Calculations on the etch step (*Ge)2(*GeH)GeH + HF(g) → (*Ge)2GeHF + *GeH2 (HF breaking the Ge-Ge dimer bond) on H/Ge(100)-(2×1) with H-Ge-Ge-H dimers (1.28 nm² cell) with transition-state theory on rev-vdW-DF2//r2SCAN+rVV10 (remark: r2SCAN+rVV10 missed its lab check on barriers) yield a log10 of the rate constant in s⁻¹ for reaction from the adsorbed state at 25 °C of -8.5 and a log10 of the rate constant in s⁻¹ for reaction from the adsorbed state at 250 °C of 0.4.
Calculations on the reaction HBr(g) → Br(surface) + 1/2 H2(g) on initially bare 4H-SiC(11-20), after adsorbing 7.5 Br per nm² (1.07 nm² cell) with HSE06//r2SCAN+rVV10 (remark: r2SCAN+rVV10 missed its lab check on metals) yield a mean energy change of the reaction on going from zero to this coverage of -0.97 eV.
Calculations on the gas-phase oxidative addition of HBr to W(CO)$_5$ to form WHBr(CO)$_5$ with ωB97X-D3(BJ) (remark: the path may end in a higher isomer of the product) yield a Hirshfeld partial charge on W in the reaction product of 0.07 e.
Calculations on Sb at the C position (Sb$_\text{C}$) in ditantalum carbide (Ta$_2$C) (P$\bar{3}$m1) (rich limits set by the pure elements or spontaneous vacancies, ignoring other compounds) with RPBE on r2SCAN geometries (remark: not checked against measurements) yield a solution energy of Sb under Ta-rich conditions, relative to bulk Sb of 6.73 eV and a solution energy of Sb under C-rich conditions, relative to bulk Sb of 8.72 eV.
With transition-state theory on r2SCAN+rVV10 with PBEsol's prefactor, we obtain for a single titanium adatom at the B-type step edge, with its triangular microfacet, on palladium (111) (remark: this method missed its lab check on barriers; the adatom is metastable, as it's lower once it enters or rearranges the surface; the slab's magnetism may be an artefact) a per-path rate constant for hopping along the foot of the step at 25 °C of 1.8e+07 s⁻¹, a per-path rate constant for hopping along the foot of the step at 100 °C of 1.9e+08 s⁻¹, a per-path rate constant for hopping along the foot of the step at 250 °C of 2.7e+09 s⁻¹ and a per-path rate constant for hopping along the foot of the step at 400 °C of 1.2e+10 s⁻¹.
Calculations on an ordered monolayer of the thiol C6H6S (R-SH → RS* + ½ H2, R = phenyl) on bare Nb(110) (5.21 molecules per nm², 2 per cell) with BEEF-vdW on rev-vdW-DF2 geometries (remark: not checked against measurements) yield an average reaction energy per adsorbate (uncoated surface and gas as reference, negative = favourable) of -2.32 eV and a work function of the unfunctionalized surface of 4.69 eV.
With HSE06//r2SCAN+rVV10, we obtain for the reaction 1/2 N2(g) → N(surface) on clean p(2×2)-reconstructed Si(100) surface with asymmetric (buckled) dimers after uptake of 10.2 N atoms/nm² (1.18 nm² cell) (remark: r2SCAN+rVV10 missed its lab check on metals; a rebuilt layer, which a real surface needn't reach) a mean energy change of the reaction on going from zero to this coverage of -1.37 eV and an average ΔE of reaction over the coverage range from 6.8 per nm² to the present coverage of -1.70 eV.
Calculations on Y on La's site next to Zr on La's site in hexagonal La2O3 (P-3m1) (in its lowest form at each charge) with DFT (r2SCAN) (remark: its two charges lie on unlike sites or axes; not checked against measurements) yield a (+/−) transition level above the valence band of 3.98 eV, a pressure coefficient of the (+1/-1) transition level relative to the valence band maximum of 7 meV/GPa and a d[E$_C$ − ε(+1/-1)]/dP of -5 meV/GPa.
With HSE06 on r2SCAN geometries, we obtain for an O atom (bonded to 2 In and 1 Ga; 2.55 Å from the defect) at interstitial H (charge -1; as H on metal; nearest metals Ga at 1.6 Å, In at 2.0 Å, In at 3.1 Å, In at 3.3 Å and In at 3.4 Å) in amorphous In-Ga-Zn oxide (In:Ga:Zn = 4:1:1) (remark: such values missed their lab check; a learned potential made the glass; usually not the lowest form at this charge; includes a lasting rearrangement of the glass) a ¹⁷O C_Q of 5.18 MHz.
Calculations on a Se vacancy with added 2 H near the interface of amorphous Al2O3 on monolayer WSe2 (1.6 Å into the monolayer WSe2 from interface 1) with r2SCAN+rVV10 (remark: one site in one model; includes a wider rearrangement of the stack; not checked against measurements) yield a binding energy (positive if bound) relative to 2 separate atoms of interstitial H 0.4 Å into the amorphous Al2O3 (Fermi level at the VBM of monolayer WSe2) of -0.35 eV, a binding energy (positive if bound) relative to 2 separate atoms of interstitial H 0.4 Å into the amorphous Al2O3 (Fermi level at mid-gap of monolayer WSe2) of 0.12 eV and a binding energy (positive if bound) relative to 2 separate atoms of interstitial H 0.4 Å into the amorphous Al2O3 (Fermi level at the CBM of monolayer WSe2) of 1.18 eV.
With HISS, we obtain for interstitial O near the interface of HfO2 on Ge(001) (1.1 Å into the Ge from interface 1, the upper (001) face of Ge against HfO2, bonded to 2 Ge at charge +2, bonded to 1 Ge + 1 Hf at charge -2) (remark: one site in one model; one charge is only metastable; includes a wider rearrangement of the stack; its rebonding leaves an atom further out short of a bond; not converged with the cell's size; its depth differs with its charge; the same calculation in HSE06 missed its lab check) a thermodynamic transition level ε(0/-1) relative to the Ge valence band maximum of 2.05 eV and a thermodynamic transition level ε(0/-2) relative to the Ge valence band maximum of 1.36 eV.
With hybrid DFT (HSE06), we obtain for the oxygen vacancy near the interface between amorphous Al$_2$O$_3$ and ZnO(11$\bar{2}$0) (0.8 Å into the amorphous Al2O3 from interface 2, at a site bonded to 2 Al + 1 Zn) (remark: one site in one model; one charge is only metastable; includes a wider rearrangement of the stack; not converged with the cell's size; a lower structure may be missing; this method missed its lab check) a Fermi level above the amorphous Al$_2$O$_3$ VBM at which charge states +2 and 0 have equal formation energy of 3.55 eV and an E$_{CBM}$(a-Al$_2$O$_3$) − ε(+2/0) of 1.89 eV.
With DFT (r2SCAN), we obtain for Cd substituting for In at the In core of a 90° Shockley partial in indium monophosphide (InP) (F$\bar{4}$3m) (Burgers vector 1/6⟨112⟩, line along ⟨110⟩, glide plane (111), core structure: glide set, with the double-period reconstruction, one defect per 16.7 Å of line) a distance between cadmium and its closest atom in the bulk, charge -1 of 2.56 Å and a Löwdin atomic charge on Cd in the bulk (q = -1) of 1.30 e.
Calculations on Cl hopping between interstitial positions in Ti$_2$CN (I4$_1$/amd) (at rest Cl takes a site of C and pushes that atom out, in the fastest direction, along [001], under 1 bar each of HCl and H2, as if the solution stayed dilute and no compound formed) with RPBE + harmonic transition-state theory on rescaled r2SCAN geometries and vibrations (remark: not checked against measurements; the lowest interstitial has a host atom off its site, which may take a high barrier to reach; in the undisturbed crystal it would dissolve less, bind to vacancies much more strongly and perhaps move faster; the small cell strains the interstitial, raising its energy; the small cell strains the saddle, raising its energy; a lower path may have been missed; reaching this path from the most stable site may cost more) yield a base-10 logarithm of the permeability in atoms per meter per second at 100 °C of -138.5, a base-10 logarithm of the permeability in atoms per meter per second at 400 °C of -69.3 and a base-10 logarithm of the permeability in atoms per meter per second at 800 °C of -37.2.
With harmonic transition-state theory on r2SCAN+rVV10//rev-vdW-DF2, we obtain for the reaction Ti(cyclo[CCHCHCHCH])Cl3* → TiCl3* + cyclo[CCHCHCHCH]* on Si/Ti-terminated C54-TiSi2(131) (axes a < b < c) (remark: the same calculation in rev-vdW-DF2 missed its lab check on barriers; an adsorbate's ring lies on the surface, and has nearly left its metal; close to its periodic image, so may depend on the cell's size; the saddle has no imaginary mode on a rigid slab; the barrier may be too low, as DFT didn't follow the whole path; the saddle is mainly another motion than the bond's breaking) a base-10 logarithm of the forward reaction rate constant in s⁻¹ at 200 °C of -0.3, a base-10 logarithm of the forward reaction rate constant in s⁻¹ at 300 °C of 2.0 and a base-10 logarithm of the forward reaction rate constant in s⁻¹ at 400 °C of 3.6.
With HISS, we obtain for interstitial H near the interface of orthorhombic Hf0.5Zr0.5O2(100) on amorphous Al2O3 (3.5 Å into the amorphous Al2O3 from interface 1, bonded to 1 O at charge +1, bonded to 2 Al at charge -1) (remark: one site in one model; a metastable level in HSE06; the same calculation in HSE06 missed its lab check) a trap energy above the o-Hf$_{0.5}$Zr$_{0.5}$O$_2$ valence band maximum, 0/-1 transition of 3.11 eV.